Simulation summary

1. Ba2Mg12Si7 [P-3]: r2SCAN formation enthalpy -0.28 eV atom⁻¹